Computed values

Measurements on Zn2GeO4 (R-3) find a band gap of 4.68 eV. tetragonal Zn$_{2}$GeO$_{4}$ (I$\bar{4}$2m) was studied in r2SCAN, where its calculated band gap equals 2.60 eV.

Within HSE06, tetragonal Ca$_{2}$PtH$_{4}$ (I4/mmm) is found to have a calculated band gap of 0.45 eV.

tetragonal CuAuZnGeS$_{4}$ (I$\bar{4}$) was studied in r²SCAN0, where its calculated band gap equals 2.58 eV.

Within PBEsol, BaAgZnAs2 (I-4m2) is found to have a calculated band gap of 0.00 eV.

orthorhombic Ga$_{2}$Al$_{2}$N$_{3}$As (Pmm2) was studied in HSE06, where its calculated band gap equals 0.00 eV.

Rh3Al (P63/mmc) (on the lattice of Rh3In) was studied in HSE06, where its calculated band gap equals 0.00 eV.

When MgTe (phase not stated) is measured, the band gap is 3.5 eV (approximate). Within GW (G0W0@r²SCAN), tetragonal MgTe (P4$_{2}$/mnm) is found to have a calculated band gap of 4.08 eV.

hexagonal VPdGa (P$\bar{6}$2m) was studied in HSE06, where its calculated band gap equals 0.00 eV.

In the lab, unstrained AuAl2 (Fm-3m) shows a band gap of 0 eV (a metal, no gap). purple plague (AuAl$_{2}$) (ε$_{biax}$ = +2.4% in the (001) plane, all other strains zero) was studied in r2SCAN, where its calculated band gap equals 0.00 eV.

Within HISS, monoclinic Sn$_{3}$Si$_{3}$Ge$_{2}$ (Cm) (remark: doubtful) is found to have a calculated band gap of 0.44 eV.

orthorhombic Hf$_{6}$TeSe$_{3}$ (Amm2) was studied in SCAN+rVV10, where its calculated band gap equals 0.00 eV.

trigonal MgRu$_{2}$ZnGa$_{2}$ (P$\bar{3}$m1) was studied in HSE06, where its calculated band gap equals 0.00 eV.

Within PBEsol, orthorhombic Sb$_{2}$GeO$_{5}$ (Cmc2$_{1}$) is found to have a calculated band gap of 2.25 eV.

Experimentally, Si0.7Ge0.3 (alloy, amorphous) has an optical gap of 1.5 eV (film, hydrogenated (a-SiGe:H), Tauc plot). Ge3Si7 (Imm2) (-0.5% uniaxial strain along [010]) was studied in HSE06, where its calculated band gap equals 0.99 eV.

Within r2SCAN, monoclinic Cd$_{6}$Se$_{4}$TeS (Cm) (cell parameters taken from Hg$_{6}$Se$_{4}$TeS) is found to have a calculated band gap of 0.76 eV.

Within HSE06, Sc2As2STe5 (R3m) is found to have a calculated band gap of 1.22 eV.